First-principles data

Q: What does r²SCAN give for AsGeLa4Te2 (R-3m, rhombohedral)?
A: The total magnetic moment per atom is 0.00 Bohr magnetons per atom.

Q: What does HSEsol give for BaAg2O2 (I41/amd)?
A: The total magnetic moment per atom is 0.00 Bohr magnetons per atom.

Q: What does r²SCAN give for C15 NaPt2?
A: The total magnetic moment per atom is 0.00 Bohr magnetons per atom.

Q: What does r²SCAN give for Co10Mo2Y (Immm, orthorhombic)?
A: The total magnetic moment per atom is 1.21 Bohr magnetons per atom.
As measured, Co10Mo2Y (ThMn12 type, I4/mmm) has a saturation moment per atom of 1 μB (average per 3d transition metal atom).

Q: What does r²SCAN+rVV10 give for Ac3Al2Sn2 (Immm, orthorhombic)?
A: The total magnetic moment per atom is 0.00 Bohr magnetons per atom.

Task: estimate the r²SCAN+rVV10 result for S2Tc3Tl2 (C2/m, monoclinic) (remark: the magnetic order is undecided).
Answer: total magnetic moment per atom 0.27 Bohr magnetons per atom

Task: estimate the HSE result for BaCdFP (P4/nmm, tetragonal).
Answer: total magnetic moment per atom 0.00 Bohr magnetons per atom

Task: estimate the HSE result for K2NiF4-type AlCaNdO4 (I4mm, tetragonal) (remark: 4f moments left out).
Answer: total magnetic moment per atom 0.00 Bohr magnetons per atom

Task: estimate the r²SCAN+rVV10 result for NPtTi3 (Cmcm, orthorhombic).
Answer: total magnetic moment per atom 0.00 Bohr magnetons per atom

Q: What does r²SCAN give for CrB-type SrSi (Cmcm)?
A: The total magnetic moment per atom is 0.00 Bohr magnetons per atom.

Task: estimate the r²SCAN result for CaAg2Au4 (I4/mmm).
Answer: total magnetic moment per atom 0.00 Bohr magnetons per atom

Q: What does B3LYP give for PbTi2O6 (P-31m)?
A: The total magnetic moment per atom is 0.00 Bohr magnetons per atom.

Task: estimate the r²SCAN result for Ge3Ru2Sc3 (Cmcm, orthorhombic).
Answer: total magnetic moment per atom 0.00 Bohr magnetons per atom

Q: What does r²SCAN give for Zr5VSb2 (I4/mcm)?
A: The total magnetic moment per atom is 0.00 Bohr magnetons per atom.

Q: What does r²SCAN give for CrN2Th (P4/nmm, tetragonal)?
A: The total magnetic moment per atom is 0.00 Bohr magnetons per atom.

Q: What does r²SCAN+rVV10 give for pyrochlore Y2Ti2O7 (Fd-3m)?
A: The total magnetic moment per atom is 0.00 Bohr magnetons per atom.